Simulation summary

Mg4AsI5 (I4/mmm) | PBE+D3(BJ) | lattice constant a 5.685 Å | lattice constant c 20.21 Å | density 4.101 g/cm³ | mean distance to the nearest neighbour 2.763 Å
ReGd2C2 (Pnma) | PBE+U | lattice constant a 6.639 Å | lattice constant b 5.209 Å | lattice constant c 10.00 Å
LiAgNb2O6 (R3), +1.2% biaxial strain in the (0001) plane | DFT (PBE) | lattice constant a 5.415 Å | lattice constant c 15.23 Å | density 5.109 g/cm³ | mean distance to the nearest neighbour 1.986 Å | shortest distance from O to its first shell of neighbours 1.904 Å | longest distance from O to its first shell of neighbours 1.912 Å
WZrN2 (P4/mmm) | DFT (PBEsol) | lattice constant a 3.122 Å | lattice constant c 4.414 Å | density 11.70 g/cm³ | mean distance to the nearest neighbour 2.207 Å | shortest distance from W to its first shell of neighbours 2.207 Å | longest distance from W to its first shell of neighbours 2.208 Å